Computed values

Q: What does r2SCAN give for ReMnB2 (Pmc21)?
A: The rms Fermi velocity is 3.24 10⁵ m/s, the plasma energy along the a direction is 3.38 eV, the plasma energy along the b direction is 3.12 eV and the ω_p,c is 3.11 eV.

Task: estimate the r2SCAN result for Ga3Al (Pm-3m).
Answer: rms Fermi velocity 16.03 10⁵ m/s, plasma energy along the a direction 12.13 eV, plasma energy along the b direction 12.13 eV and ω_p,c 12.13 eV

Q: What does r2SCAN give for LiCu2Sb (I4/mmm)?
A: The rms Fermi velocity is 7.87 10⁵ m/s, the plasma energy along the a direction is 3.33 eV, the plasma energy along the b direction is 3.33 eV and the ω_p,c is 3.67 eV.

Task: estimate the r2SCAN result for AuZn2 (I4/mmm).
Answer: rms Fermi velocity 13.65 10⁵ m/s, plasma energy along the a direction 8.76 eV, plasma energy along the b direction 8.76 eV and ω_p,c 8.54 eV

Q: What does r2SCAN give for Sn2AsTe (R-3m)?
A: The rms Fermi velocity is 8.28 10⁵ m/s, the plasma energy along the a direction is 6.52 eV, the plasma energy along the b direction is 6.52 eV and the ω_p,c is 5.75 eV.

Q: What does r2SCAN give for Os4Al7Ge (P4mm)?
A: The rms Fermi velocity is 3.35 10⁵ m/s, the plasma energy along the a direction is 2.06 eV, the plasma energy along the b direction is 2.06 eV and the ω_p,c is 3.45 eV.

Q: What does r2SCAN give for Ba3Nb2O7 (I4/mmm)?
A: The rms Fermi velocity is 5.29 10⁵ m/s, the plasma energy along the a direction is 3.99 eV, the plasma energy along the b direction is 3.99 eV and the ω_p,c is 0.94 eV.

Task: estimate the r2SCAN result for Sn2BiSb4 (R-3m).
Answer: rms Fermi velocity 12.83 10⁵ m/s, plasma energy along the a direction 8.38 eV, plasma energy along the b direction 8.38 eV and ω_p,c 8.60 eV

Task: estimate the r2SCAN result for NbS2 (P63mc).
Answer: rms Fermi velocity 4.79 10⁵ m/s, plasma energy along the a direction 5.19 eV, plasma energy along the b direction 5.19 eV, ω_p,c 1.29 eV and average plasma frequency parallel to the layers calculated with r2SCAN 5.19 eV

Q: What does r2SCAN give for HgSn4 (P6/mmm)?
A: The rms Fermi velocity is 13.42 10⁵ m/s, the plasma energy along the a direction is 8.79 eV, the plasma energy along the b direction is 8.79 eV and the ω_p,c is 8.02 eV.

Task: estimate the r2SCAN result for Te4I (R-3m).
Answer: rms Fermi velocity 9.51 10⁵ m/s, plasma energy along the a direction 7.24 eV, plasma energy along the b direction 7.24 eV and ω_p,c 5.36 eV

Task: estimate the r2SCAN result for Sc3ZrN4 (Cmmm).
Answer: rms Fermi velocity 8.62 10⁵ m/s, plasma energy along the a direction 5.13 eV, plasma energy along the b direction 4.92 eV and ω_p,c 5.15 eV

Task: estimate the r2SCAN result for Sr2AlSiO6 (Fm-3m).
Answer: rms Fermi velocity 2.45 10⁵ m/s, plasma energy along the a direction 2.49 eV, plasma energy along the b direction 2.49 eV and ω_p,c 2.49 eV

Q: What does r2SCAN give for Cu2In3Al (R3m)?
A: The rms Fermi velocity is 12.10 10⁵ m/s, the plasma energy along the a direction is 7.89 eV, the plasma energy along the b direction is 7.89 eV and the ω_p,c is 7.54 eV.

Task: estimate the r2SCAN result for Mg2PdSb (F-43m).
Answer: rms Fermi velocity 6.31 10⁵ m/s, plasma energy along the a direction 5.54 eV, plasma energy along the b direction 5.54 eV and ω_p,c 5.54 eV

Q: What does r2SCAN give for NdNiGe2 (Cmcm)?
A: The rms Fermi velocity is 5.65 10⁵ m/s and the ω_p,mid/ω_p,min is 1.4.